Simulation summary

[r2SCAN+rVV10] La₅Se₆ (space group #12): number of 5d electrons per lanthanum atom in filled states = 2.0, number of 4f electrons per lanthanum atom in filled states = 0.2, mean energy of the filled lanthanum 4f states measured from the Fermi level = -2.74 eV, number of 4p electrons per selenium atom in filled states = 4.5, mean energy of the filled selenium 4p states measured from the Fermi level = -3.89 eV